First-principles data

cubic WMoIrAl [F-43m] by RPA@r²SCAN -> formation energy -0.26 eV atom⁻¹
orthorhombic La6Cu3Ni [Amm2], -0.5% uniaxial strain along [010] by PBEsol -> density of states within about 0.2 eV of the Fermi energy 1.087 states/eV per atom, strain-induced change in total energy 0.110 meV per atom, uniaxial stress σ (positive in tension) -0.270 GPa
orthorhombic ordered GaP0.75As0.25 [Pmm2] by r2SCAN -> crystal density 4.449 g/cm^3, average distance from each atom to its closest neighbor 2.371 Å, cell parameter a 3.892 Å, b-axis length 7.789 Å, c-axis lattice parameter 5.499 Å, mean Ga-site bond distance (CN = 4) 2.384 Å
monoclinic CdPSeS2 [C2/m] by DD-PBE0 -> computed smallest direct gap 3.232 eV